- amorphous indium gallium zinc oxide with an atomic ratio of In:Ga:Zn = 3:1:2, In atom (bonded to 6 O; 2.66 Å from the defect) at interstitial H (charge +1; as a hydroxyl; nearest metals Zn at 2.3 Å, Zn at 2.3 Å, Zn at 2.5 Å, In at 2.6 Å and In at 2.7 Å): LAK on r2SCAN geometries (remark: such values missed their lab check, which had only other elements; a learned potential made the glass) nuclear quadrupole interaction constant C_Q(¹¹⁵In) -115 MHz
- amorphous Ga2O3, O atom (bonded to 3 Ga; 3.82 Å from the defect) at an O vacancy (charge +2; the missing O was bonded to 3 Ga; nearest metals Ga at 2.2 Å, Ga at 2.4 Å, Ga at 2.7 Å, Ga at 3.4 Å and Ga at 3.5 Å): r²SCAN (remark: such values missed their lab check; a learned potential made the glass) oxygen-17 quadrupolar coupling C_Q 5.31 MHz, η$_Q$ 0.77
- splitting of chemisorbed CO$_2$ into adsorbed CO and an oxygen adatom on Si-terminated CoSi$_2$(111): optB88-vdW//rev-vdW-DF2 (remark: the same calculation in rev-vdW-DF2 missed its lab check; the barrier may be too low, as DFT didn't follow the whole path) intrinsic activation energy of the surface step, from the adsorbed reactant 0.69 eV, transition-state energy referenced to the vapour-phase reactant 0.07 eV
- Ir2Si-terminated MnP-type IrSi(101) / 7.3 F atoms per nm² / Ir2Si-terminated MnP-type IrSi(101) junction, listed from the bottom up, close-packed rows parallel, the two leads twinned: PBEsol + Landauer transport (remark: the same calculation in r2SCAN missed its lab check on sharp joins of pure metals; an idealized interface; may not be converged; a lower structure may exist) specific resistance 8.79 fΩ m², ⟨R⟩, average electron reflection probability 69.4 %, Landauer conductance per unit area 0.07888 ×10¹⁵ S/m²
- SiH$_4$* → SiH$_3$* + H* on the Mo/Si-terminated (110) surface of tetragonal MoSi$_2$: harmonic transition-state theory on optB88-vdW//rev-vdW-DF2 (remark: the same calculation in rev-vdW-DF2 missed its lab check on barriers) 200 °C forward rate constant, log10(k/s⁻¹) 12.8, 300 °C forward rate constant, log10(k/s⁻¹) 12.9, 400 °C forward rate constant, log10(k/s⁻¹) 12.9, log10 of the backward rate constant in site⁻¹ s⁻¹ at 300 °C and unit coverages 12.3, log10 of the reactive sticking probability at 300 °C 0.0
- F on O's site in amorphous In2O3, mean over sites, Fermi level at the conduction band minimum, against ½F2 and ½O2: r²SCAN (remark: a learned potential made the glass; not checked against measurements; some sites trap no further electrons) ΔE$_f$ (charge +1) -1.70 eV
- CH$_3$CH(ads) on the mixed Sc–Si termination of ScSi(010) (unit cell edges c < a < b): RPBE//rev-vdW-DF2 (remark: the same calculation in rev-vdW-DF2 missed its lab check) reaction energy of formation from gaseous CH$_4$ and gaseous H$_2$ 2.58 eV
- aqueous CH6N⁺, singlet; ligand, in any protonation state: methylamine: B3LYP-D4/C-PCM with no outer waters bond length r(N-H) at the H bearing the most positive charge 1.029 angstrom, zero-point energy 206.9 kJ/mol
- splitting of chemisorbed CH$_3$CCHC(CH$_2$)O into adsorbed CH$_3$CCHCCH$_2$ and an oxygen adatom on Si-terminated NiSi$_2$(111): rev-vdW-DF2 (remark: the barrier may be too low, as DFT didn't follow the whole path) C-O bond length in the transition state (breaking bond) 2.46 angstrom, modulus of the imaginary harmonic frequency of the transition structure on a rigid slab 118 cm-1, transition-state net Bader charge of the adsorbate -2.49 e, zero-point energy contribution to the forward activation barrier -0.05 eV
- 4H-SiC in P6$_3$mc, Mo interstitial, net spin 2 μB at charge +2 and 1 μB at charge +1: HSE06 (remark: the spin is unsure; the carrier changes its orbital on the way; such barriers missed their lab check, and real ones can be far lower) nonradiative hole capture barrier in the Marcus approximation, charge state +1 before capture 0.28 eV
- P solute atom in the Σ7 (321)/[$\bar{1}$11] symmetric tilt GB in face-centred cubic Rh, one solute atom per 0.81 nm²: r²SCAN (remark: not checked against measurements; the host has moments that may be an artifact) E$_{seg}$^FS (substitutional site in bulk Rh → as-cleaved surface site, negative = bound) -2.54 eV
- AlRu in Pm$\bar{3}$m, free-standing (100) nanofilm (thickness 3.13 nm), 21 atomic layers, both faces Al-terminated: PBEsol on rescaled r2SCAN geometries Fermi-level DOS per atom 0.711 states/(eV atom)